1. AgSn2Te3 (space group Immm): r²SCAN+rVV10 elastic constant (C11) 84.3 GPa, elastic constant (C12) 27.4 GPa, elastic constant (C13) 51.1 GPa, elastic constant (C22) 112 GPa, elastic constant (C23) 27.1 GPa, elastic constant (C33) 81.7 GPa
2. cubic Ti6AuIn (space group Pm-3, no. 200): r2SCAN elastic constant (C11) 237 GPa, elastic constant (C12) 69.2 GPa, elastic constant (C44) 65.0 GPa
3. Hf2TiPd4As4 (space group Pm): r2SCAN elastic constant (C44) 53.9 GPa, elastic constant (C55) 52.3 GPa, elastic constant (C66) 69.8 GPa, elastic constant (C15) 0.7 GPa, elastic constant (C25) 2.0 GPa, elastic constant (C35) 5.9 GPa
4. CaMgGa (space group P-62m): r2SCAN elastic constant (C11) 69.6 GPa, elastic constant (C12) 18.4 GPa, elastic constant (C13) 42.5 GPa, elastic constant (C33) 37.7 GPa, elastic constant (C44) 46.2 GPa
5. cubic EuCd (space group Pm-3m, no. 221): r2SCAN elastic constant (C11) 50.5 GPa, elastic constant (C12) 26.1 GPa, elastic constant (C44) 30.8 GPa
6. orthorhombic Cr3CN (space group Cmcm, no. 63): r2SCAN elastic constant (C44) 64.0 GPa, elastic constant (C55) 131 GPa, elastic constant (C66) 153 GPa
7. C5H6CoO4 (space group P2/c): r²SCAN+rVV10 elastic constant (C44) 5.3 GPa, elastic constant (C55) 15.7 GPa, elastic constant (C66) 9.7 GPa, elastic constant (C15) 11.1 GPa, elastic constant (C25) 5.4 GPa, elastic constant (C35) 6.2 GPa
8. monoclinic Sr2VO4 (space group P2_1/c, no. 14): r²SCAN+U elastic constant (C46) -9.0 GPa